* Pb2SnS2Te (space group Immm, #71), (001)-plane biaxial strain: -4.5%: DFT-PBEsol length of lattice vector a 4.055 Å, cell parameter along the b axis 5.776 Å, unit-cell edge length c 13.26 Å, volumetric mass density 7.752 g/cm^3, mean distance to the closest neighbouring atom 2.883 Å, shortest Sn–X distance (X in the first shell) 2.858 Å
* β-LiPb (space group Pm-3m): DFT-PBEsol length of lattice vector a 3.504 Å, volumetric mass density 8.262 g/cm^3, mean distance to the closest neighbouring atom 3.035 Å, shortest Li–X distance (X in the first shell) 3.035 Å, longest Li–neighbour distance in the first coordination sphere 3.035 Å [experiment: a = 3.529 Å (CsCl (B2) type, powder, X-ray diffraction)]
* ordered Mg0.2Zn0.8O (space group Cm, #8): DFT (r2SCAN) length of lattice vector a 10.69 Å, cell parameter along the b axis 3.231 Å, unit-cell edge length c 7.893 Å, volumetric mass density 5.127 g/cm^3, mean distance to the closest neighbouring atom 1.968 Å, conventional unit cell angle β 119.7 °
* PbGeO3 (space group Cm, #8), uniaxial strain ε = -1% along [100]: DFT (LDA) length of lattice vector a 13.47 Å, cell parameter along the b axis 2.966 Å, unit-cell edge length c 7.236 Å, volumetric mass density 7.679 g/cm^3, mean distance to the closest neighbouring atom 1.908 Å, shortest O–X distance (X in the first shell) 1.736 Å [experiment: unstrained PbGeO3 (phase not stated): density = 6.54 g/cm³ (single crystal)]
* MoRuSe2Te2 (space group P2/m, #10): DFT-PBE length of lattice vector a 5.560 Å, cell parameter along the b axis 3.656 Å, unit-cell edge length c 6.480 Å, volumetric mass density 7.702 g/cm^3, mean distance to the closest neighbouring atom 2.570 Å, conventional unit cell angle β 92.97 °
* In3GaSe3S (space group P3m1), at 2 GPa: PBE+D3(BJ) length of lattice vector a 3.872 Å, unit-cell edge length c 15.83 Å, volumetric mass density 5.520 g/cm^3, mean distance to the closest neighbouring atom 2.562 Å, shortest Se–X distance (X in the first shell) 2.499 Å, longest Se–neighbour distance in the first coordination sphere 2.619 Å
* ErSmMn3Co14 (space group R3m): DFT-PBE length of lattice vector a 8.433 Å, unit-cell edge length c 12.15 Å
* TiCr3Al2C2 (space group P3m1, #156): DFT-PBEsol length of lattice vector a 2.866 Å, unit-cell edge length c 12.82 Å, volumetric mass density 5.131 g/cm^3, mean distance to the closest neighbouring atom 2.136 Å, shortest C–X distance (X in the first shell) 1.944 Å, longest C–neighbour distance in the first coordination sphere 2.060 Å